Simulation summary

Calculations on a two-dimensional (2D) nanosheet of NbS2I2 with DFT-PBEsol (remark: doubtful) yield a directionally averaged hole effective mass (harmonic mean) of 1.642 m_0.

With DFT (r2SCAN), we obtain for Bi4AsO4I (C2/m) a directionally averaged hole effective mass (harmonic mean) of 0.217 m_0.

Calculations on cubic perovskite lead metastannate (under 9 GPa) with DFT-PBE (remark: doubtful) yield a directionally averaged hole effective mass (harmonic mean) of 1.412 m_0.

With DFT-PBE, we obtain for Al7As6Sb (R3m) a directionally averaged hole effective mass (harmonic mean) of 0.301 m_0.

With DFT-PBEsol, we obtain for InAlP2 (P3m1) (on the lattice of InGaP2) a directionally averaged hole effective mass (harmonic mean) of 0.254 m_0.

With DFT (r2SCAN), we obtain for Pb3ZrTi2O9 (Pmm2) (+2% biaxial strain in the (001) plane) (remark: doubtful) a directionally averaged hole effective mass (harmonic mean) of 0.572 m_0.

With DFT-PBEsol, we obtain for Ga2AlIn3P6 (P31m) ((0001)-plane biaxial strain: +2%, cell clamped out of plane) a directionally averaged hole effective mass (harmonic mean) of 0.206 m_0, an elastic strain energy of 9.654 meV/atom and a half-trace of the in-plane stress tensor (compression negative) of 3.255 GPa.

Calculations on GeSi9 (Cm) (+2% uniaxial strain along [010], other dimensions held) with LAK yield a directionally averaged hole effective mass (harmonic mean) of 0.225 m_0.

With GLLB-SC, we obtain for TiSn3S4Se4 (P-3m1) a directionally averaged hole effective mass (harmonic mean) of 0.570 m_0.

With DFT (r2SCAN), we obtain for antifluorite magnesium stannide (Fm-3m) (remark: doubtful: the gap is so narrow that the bands may be inverted) a directionally averaged hole effective mass (harmonic mean) of 0.186 m_0. In the lab, it shows a hole mass of 1.3 m_e (CaF2 type, single value for the two degenerate upper valence bands).

With PW91, we obtain for LiAgH2O2 (Pma2) (at 6 GPa) (remark: doubtful) a directionally averaged hole effective mass (harmonic mean) of 1.036 m_0.

Calculations on orthorhombic tridymite (SiO2) (C2221) (+0.5% uniaxial strain along [100]) with DFT-PBE (remark: doubtful) yield a directionally averaged hole effective mass (harmonic mean) of 2.364 m_0.

Calculations on CuK2Cl4 (P4/mmm) with r2SCAN+rVV10 (remark: not the ground state; doubtful) yield a directionally averaged hole effective mass (harmonic mean) of 1.808 m_0.

With DFT-PBEsol, we obtain for ZnCs2SeSO6 (R-3m) ((0001)-plane biaxial strain: +1%, cell clamped out of plane) (remark: doubtful) a directionally averaged hole effective mass (harmonic mean) of 7.274 m_0.

Calculations on HfSiC2 (P3m1) with RPBE yield a directionally averaged hole effective mass (harmonic mean) of 1.358 m_0.

With SCAN, we obtain for pyrophanite (manganese titanate) (R-3) (uniaxially strained by +2% along [0001]) a directionally averaged hole effective mass (harmonic mean) of 2.463 m_0 and a maximum site-projected spin moment of 4.414 μB. As measured, unstrained MnTiO3 (trigonal, R-3) has an ordered moment of 4.55 μB (for Mn, 4.2 K).